Simulation summary

r²SCAN+rVV10 gives Rb$_2$Hg$_3$Br$_8$ [C2/m] a splitting of the top two valence bands of 0.11 eV.